Simulation summary

* In₂IrO₆ (space group No. 136): r2SCAN theoretical density 7.79 g/cc, E_hull (compound itself excluded from the hull) 62 meV per atom, cohesive energy of the solid 4.50 eV per atom
* YO(OH) (yttrium oxyhydroxide) (space group No. 11): MPB, on r²SCAN with the gap of HSE06 min. pitch of two adjacent waveguides operating at 450 nm 1019 nm
* Nb₅SiB₂ (space group No. 140): r2SCAN modulus of rigidity 157 GPa, elastic modulus (E) 384 GPa
* W₆Ni₇ (space group No. 166): r2SCAN volume per atom 12.7 Å³ per atom
* Ga₂GeSe (space group No. 115): HSE06 calculated electronic band gap 0.86 eV
* Li4TiO4 (space group Cmcm): r²SCAN+rVV10 magnetization M 0.00 μ_B/atom
* wurtz-stannite Cu₂CdSiSe₄: r2SCAN (remark: without LO-TO splitting) maximum zone-center phonon frequency (no LO-TO splitting) 412 1/cm
* YRh₅ (space group No. 191), (101̄0) facet: r2SCAN surface energy 1.92 J/m^2
* K₄MgMo₃O₁₂ (space group No. 2): HSE06 calculated minimum direct energy gap 5.89 eV
* L10 MnPd (space group P4/mmm), (211) surface: r2SCAN workfunction 4.21 eV
* Cs₂Sb₄O₁₁ (space group No. 12): HSE06 magnetization M 0.00 μ_B/atom
* Hf3N4 (space group Fd-3m): r2SCAN lattice contribution to the thermal conductivity along a at 300 K (Boltzmann transport, r2SCAN functional) 12.19 W/(m K), BTE-calculated b-direction phonon thermal conductivity κ_ph at 300 K in r2SCAN 12.19 W/(m K), phonon thermal conductivity along the c axis at 300 K from r2SCAN Boltzmann transport calculations 12.19 W/(m K), r2SCAN BTE mean free path Λ_50 at 50% thermal conductivity accumulation at 300 K 80.5 nm, average LTC at 300 K excluding isotope scattering, from r2SCAN Boltzmann transport calculations 12.29 W/(m K), 4ph scattering rate Γ_4ph normalised by the total rate for heat-carrying modes at 300 K (BTE with r2SCAN force constants) 5.8 %